## SrPdGe3 [I4mm]
r2SCAN meta-GGA results
net magnetization: 0.00 μ_B/atom

## Ba10N5Br4Cl [R-3m]
r2SCAN+rVV10 results
net magnetization: 0.00 μ_B/atom

## LiRhGa2 [Fm-3m]
r2SCAN meta-GGA results
total solar absorptance of a smooth, flat surface: 31 %
plasmonic FOM (−Re ε/Im ε) at 633 nm: 0.60
reflectance at 633 nm: 50 %
visible light transmittance of a film 10 nm thick: 46 %
variation of reflectance R with polarisation at 633 nm: 0 points
ratio of the second-largest to the largest principal plasma energy: 1

## YRh6Si4 [P-6m2]
linear response in PBEsol results
electron-phonon coupling constant λ: 0.24